According to PBEsol on HSE06 geometries, substitutional gold complexed with interstitial hydrogen in diamond cubic Si (charge +1, spin 1/2, about C1 symmetry, nucleus: Si with 3 Si at 2.32 to 2.39 Å and 1 Au at 2.36 Å, 4.01 Å from the atom with the most spin) (remark: the isotropic part lacks core polarization) has an isotropic ²⁹Si hyperfine coupling a of -9.22 MHz and an axial ²⁹Si hyperfine coupling b (A∥ = a + 2b) of -5.96 MHz.
At the transition-state theory on r2SCAN+rVV10 level, the reaction O-[C3H9Si]* + Hf(NMe2)4 → O-Hf(NMe2)3* + [C3H9Si]NMe2 (Hf(NMe2)4 = tetrakis(dimethylamido)hafnium) at a full inhibitor layer of (dimethylamino)trimethylsilane (bound by SiMe3(NMe2) + H* → SiC3H9* + C2H7N; 0.7 per nm²) on methylated amorphous SiO2 (a model of SiOCH), with 2.8 Si-CH3 and 1.4 OH per nm² (1.45 nm² cell, gas at 10 Pa) (remark: not checked against measurements; an unconfirmed saddle; one patch of a glass that a learned potential made; the slab may have a lower form; with estimated vibrations) shows a log10 of the prefactor of the reaction from the adsorbed state in s⁻¹ (250 °C) of 9.9 and a log10 of the rate constant of the reaction from the adsorbed state in s⁻¹ (250 °C) of -3.7.
At the optB88-vdW//r2SCAN+rVV10 level, the reaction Co(CO)3(NO) → O* + C3CoNO3* on bare Cu(111) slab (0.88 nm² cell) (remark: r2SCAN+rVV10 missed its lab check on barriers) shows an activation barrier (from the adsorbed state) of 0.69 eV and a transition-state energy (relative to the separated reactants) of 0.16 eV.
At the HSE06 level, Ti on Hf's site in a stack of amorphous HfO2 and amorphous SiO2 between TiN(001) electrodes with 1.7 more O per nm² (2.1 Å from the electrode's outer plane at interface 1 (with the amorphous HfO2), at a site bonded to 1 N + 6 O, 8.6×10¹³ per cm²) (remark: one site in one model; includes a wider rearrangement of the stack; a hybrid's energy for a metal is a doubtful reference; not checked against measurements) shows a formation energy at the electrode's Fermi level (against hcp Ti and hcp Hf) of 0.43 eV.
According to r2SCAN+rVV10, SiMe3F adsorbed on bare α-Al2O3(0001) (coverage 0.73 per nm², intact) (remark: at best metastable, as a reacted form is lower in r2SCAN+rVV10) has a net Bader charge on the adsorbate of -0.01 e and a vacuum level shift on adsorption of -0.73 eV.
According to r2SCAN, a Ga atom (bonded to 4 O; 3.87 Å from the defect) at interstitial H (charge -1; as H on metal; nearest metals Ga at 1.6 Å, In at 2.5 Å, In at 2.5 Å, Zn at 2.6 Å and Ga at 2.6 Å) in low-density amorphous structure of InGaZnO4 at 5.53 grams per cubic centimetre (remark: such values missed their lab check; a learned potential made the glass; usually not the lowest form at this charge) has a quadrupole coupling C_Q of ⁷¹Ga of 20.2 MHz and a field-gradient asymmetry η of 0.73.
According to transition-state theory on optB88-vdW//r2SCAN+rVV10, (cyclopentadienyl)tris(dimethylamido)hafnium adsorbed on a full inhibitor layer of (dimethylamino)trimethylsilane (bound by SiMe3(NMe2) + H* → SiC3H9* + C2H7N; 2.5 per nm²), less one molecule per cell, on a-HfO2 with an OH site density of 6.7 sites/nm² (1.19 nm² cell, gas at 10 Pa) (remark: not checked against measurements; one patch of a glass that a learned potential made; with estimated vibrations) has a log10 of the equilibrium fractional coverage by the intact molecule, ignoring reactions (250 °C) of -2.6.
At the B3LYP-D4/C-PCM with no outer waters level, [MoF4(OH)(H2O)]⁻ in aqueous solution (octahedral, triplet) shows a shortest bond length from Mo to F of 1.957 Å, a longest bond length from Mo to F of 1.988 Å, a bond length from Mo to hydroxide of 1.933 Å and a bond length from Mo to water of 2.199 Å.